Computed values

Crystal & Symmetry & Case & Theory & Remark & Result & lab value \\
\hline
La2Th3Al3C & No. 193 & - & r²SCAN+rVV10 & - & density 7.48 g/cm³; energy above competing phases 84 meV/atom; cohesive energy 5.47 eV/atom; states at Fermi level 0.89 per eV per atom & - \\
SnVS2 & P63/mmc & - & DFT (r2SCAN) & - & volume 19.5 Å³ per atom & - \\
Y8Ge5C2 & No. 82 & - & DFT (r2SCAN) & - & root-mean-square Fermi velocity 2.23 10⁵ m/s & - \\
Tl3Se2 & R-3m & - & linear response in r²SCAN & - & electron-phonon coupling λ 0.82 & - \\
Li5Mg2N3 & No. 160 & - & DFT (r2SCAN) & - & volume 10.3 Å³ per atom & - \\
alpha-SnS & Pnma & - & r²SCAN+rVV10 & - & formation energy -0.52 eV per atom & formation enthalpy = -100 kJ/mol, or -0.518 eV/atom (298 K) \\
(NH4)3Ga2(PO4)3 & No. 15 & - & hybrid DFT (HSE06) & - & computed least direct gap 6.24 eV & - \\
MgZnO2 & Pmc21 & - & a calculation of effective masses (r²SCAN on HSE06's structure, without spin-orbit coupling) & - & hole mass in the lightest direction 1.29 mₑ; hole mass in the heaviest direction 18.84 mₑ; holes' distance to the next band at their edge 0.03 eV; electrons' least distance to the next band, among the states near their edge 3.95 eV; holes' least distance to the next band, among the states near their edge 0.01 eV & - \\
ordered Na0.5Li0.5BaSb & No. 51 & - & r²SCAN+rVV10 & - & electron mass in the lightest direction 0.29 mₑ; electron mass in the heaviest direction 0.57 mₑ; density-of-states mass of the electrons 0.76 mₑ; electrons' distance to the next band at their edge 0.34 eV; electrons' least distance to the next band, among the states near their edge 0.03 eV; hole mass in the lightest direction 0.14 mₑ & - \\
CsScI3 & No. 194 & - & r²SCAN+rVV10 & - & volume 39.5 Å³ per atom & - \\
HfBr2F2 & No. 139 & - & hybrid DFT (HSE06) & - & computed least direct gap 3.81 eV & - \\
Li2BaGeO4 & I-42m & - & DFT (r2SCAN) & - & volume 13.0 Å³ per atom & - \\
LaAlO3 (lanthanum aluminium oxide) & No. 74 & temperature: 300 & Boltzmann equation in PBEsol & - & mean lattice thermal conductivity at 300 K by the Boltzmann equation in PBEsol 9.08 W/(m K) & LaAlO3 (R-3c): thermal conductivity = 0.32 W/(cm K), or 32 W/(m K) (single crystal, substrate at superconducting YBCO bolometer operating temperature) \\
Ni2Si (dinickel silicide) & No. 225 & - & DFT (r2SCAN) & - & net magnetic moment 0.00 μB per atom & - \\
Ag9Cu8Ga21O36 & No. 164 & - & DFT (r2SCAN) & the magnetic order is undecided & net magnetic moment 0.00 μB per atom & - \\
LaBr4O2(ClO2) & No. 7 & - & r²SCAN+rVV10 & - & density 4.66 g/cm³; energy above competing phases 175 meV/atom; cohesive energy 3.21 eV/atom & - \\